First-principles data

Q: What does rVV10 give for a sheet of MoSeTe (P-3m1) (3 layers) (remark: doubtful)?
A: The ionization potential is 4.28 eV.

Task: estimate the GGA-PBEsol result for HfMoN2 (P-6m2).
Answer: density of states within about 0.4 eV of the Fermi level 0.293 states/eV per atom

Task: estimate the GGA-PBE result for PdAuSn2 (10-10) (P-3m1) (14.6 Å slab).
Answer: surface energy 0.70 J/m²

Task: estimate the GGA-PBEsol result for MnPtAs (110) (F-43m) (8.4 Å slab).
Answer: density of states within about 0.2 eV of the Fermi level 0.393 states/eV per atom, spin polarisation near the Fermi level 54.58 % and largest spin moment on one atom 3.795 μB

Q: What does HSE06@PBE give for a (110)-oriented film of Si2N2O (about 9 Å thick, with arsenic in place of the outermost nitrogen)?
A: The ionization potential is 5.95 eV.

Q: What does GGA-PBE give for HfTi2N3 (110) (I4/mmm) (4.4 Å slab)?
A: The mean distance to the nearest neighbour is 2.089 Å, the distance between the film's outermost nuclei is 2.323 Å and the shortest distance between two atoms is 2.076 Å.

Q: What does r²SCAN give for the (010) surface of Ge2SiC (Cm) (4.7 Å film) (remark: doubtful)?
A: The density of states within about 0.2 eV of the Fermi level is 0.237 states/eV per atom.

Task: estimate the MACE-MPA-0+D3(BJ) (machine-learned potential) result for ordered CuIn0.25Ga0.25Al0.5O2 (P2/m).
Answer: volume 11.3 Å³ per atom

Task: estimate the PET-OMat-S (machine-learned potential) result for Mn2Ru3 (Immm) (remark: not the ground state).
Answer: volume 13.0 Å³ per atom

Q: What does LDA give for TiNiSi4 (R-3m)?
A: The calculated band gap is 0.00 eV.

Task: estimate the PET-OMat-S (machine-learned potential) result for a neutral tin-on-magnesium antisite defect in ordered Mg2Sn0.5Si0.5O4 (F-43m) (28-atom supercell, referenced to the pure elements).
Answer: defect formation energy 5.10 eV

Task: estimate the GGA-PBEsol result for CeGa2Al2 (I4/mmm).
Answer: largest spin moment on one atom 0.588 μB
When CeGa2Al2 (I4/mmm) is measured, the ordered moment is 1.18 μB (ThCr2Si2 type, for Ce, neutron diffraction).